DFT results

According to r2SCAN meta-GGA, monoclinic CsLiRu2O8 [No. 12] has a saturation magnetization of 0.11 T and a spin polarization at EF of 100 %. At the r²SCAN+rVV10 shifted to the HSE06 gap level, cubic K6BaCl8 [No. 225] shows a refractive index in the long-wavelength limit of 1.55, an ion-clamped dielectric constant of 2.39, a refractive index at 589 nm of 1.56, an Abbe number of 48, a direct absorption onset at α = 1 μm⁻¹ of 6.65 eV and a computed absorption onset relative to the band gap of 0.01 eV. At the r2SCAN meta-GGA level, IrPd2Al4 [Cmmm] shows a palladium electric field gradient (Vzz) of 5.52 ×10²¹ V/m², an electric field gradient asymmetry η at the palladium nucleus of 0.60, a size of the Pd NMR quadrupolar coupling CQ of 88.1 MHz and a position of the highest-frequency peak in the palladium NQR spectrum of 24.9 MHz. According to r²SCAN+rVV10, orthorhombic RbGdZnS3 [No. 63] has an energy above hull (E_hull) of 10 meV per atom, an atomisation energy per atom of 4.41 eV atom⁻¹ and a ρ of 4.37 g/cm3. At the r²SCAN+rVV10 level, tetragonal AgIn3P2Se2 [No. 115] shows an effective mass of electrons of 0.07 m0. At the r2SCAN meta-GGA level, cubic YMgPd4 [No. 216] shows a C_abs/V of a small sphere in water (400–700 nm) of 20 μm²/μm³ and a C_abs/V of a small sphere in water (700–1350 nm) of 4.8 μm²/μm³. According to r²SCAN shifted to the HSE06 gap, cubic lanthanum gallium garnet (La3Ga5O12) [No. 230] has a refractive index in the long-wavelength limit of 1.93, an ion-clamped dielectric constant of 3.71, a refractive index at 589 nm of 1.96, an Abbe number of 45, a direct absorption onset at α = 1 μm⁻¹ of 4.96 eV and a computed absorption onset relative to the band gap of 0.19 eV. According to HSE06 hybrid DFT, monoclinic Li4Mn3Cr(PO4)4 [No. 6] has a computed min. direct gap of 3.73 eV. At the r²SCAN+rVV10 level, C22H24Cd2N10O12S2 [P-1] shows a bulk modulus K of 13 GPa. According to r²SCAN+rVV10, orthorhombic SrPu2S4 [No. 63] has a NN Pu–S separation of 2.72 angstrom and a NN Sr–S separation of 2.91 angstrom. At the HSE06 hybrid DFT level, LaMn3Ga4O12 [Im-3] shows a computed band gap Eg of 4.4 eV. According to r²SCAN+rVV10, orthorhombic thallium calcium bromide (TlCaBr3) [No. 63] has an enthalpy of formation of -1.8 eV atom⁻¹.